- tetragonal NiZrBC in P4/nmm: DFT (r2SCAN) d<sub>NN</sub>(B–C) 1.52 Å, d<sub>NN</sub>(Ni–B) 2.06 Å, d<sub>NN</sub>(Zr–C) 2.21 Å
- rhombohedral Ce<sub>3</sub>LaCs<sub>4</sub>S<sub>8</sub> in R-3m: r²SCAN+rVV10 E(VB) − E(VB−1) in the spin channel of the valence-band maximum 0.00 eV, depth of the opposite-spin valence-band top below the VBM 2.04 eV
- trigonal Zn<sub>2</sub>PuP<sub>2</sub> in P-3m1: DFT (r2SCAN) DOS at E<sub>F</sub> 0.19 per eV per atom
- Eu(OH)Br in C2/m: DFT (r2SCAN) d<sub>NN</sub>(O–H) 0.96 Å, d<sub>NN</sub>(Eu–O) 2.45 Å, d<sub>NN</sub>(H–Br) 2.88 Å